CCCHCHCHCC* → CHCHCC* + CHCC* on Mo(110); r²SCAN+rVV10//rev-vdW-DF2 (remark: the same calculation in rev-vdW-DF2 missed its lab check); activation energy (Ea) relative to the adsorbed reactant state: 1.15 eV
reaction MeCpH* → (MeCp)* + H* on Rh(211), MeCpH: 1-methylcyclopentadiene; r²SCAN+rVV10//rev-vdW-DF2 (remark: the same calculation in rev-vdW-DF2 missed its lab check; the slab's lower magnetic state isn't used); activation energy (Ea) relative to the adsorbed reactant state: 0.60 eV; transition-state energy referenced to the vapour-phase reactant: -2.65 eV
reaction Co(tmeda)* → Co(CH3N(CH2)CH2CH2N(CH3)CH3)* + H* on Co/Si-terminated CoSi(100), tmeda: tetramethylethylenediamine; r²SCAN+rVV10//rev-vdW-DF2 (remark: the same calculation in rev-vdW-DF2 missed its lab check; the slab's lower magnetic state isn't used); activation energy (Ea) relative to the adsorbed reactant state: 0.47 eV
CH3C(CH2)CHC(CH3)CH2O(ads) → CH3C(CH)CHC(CH3)CH2O(ads) + H(ads) on the Ru(0001) surface; r²SCAN+rVV10//rev-vdW-DF2 (remark: the same calculation in rev-vdW-DF2 missed its lab check); activation energy (Ea) relative to the adsorbed reactant state: 0.41 eV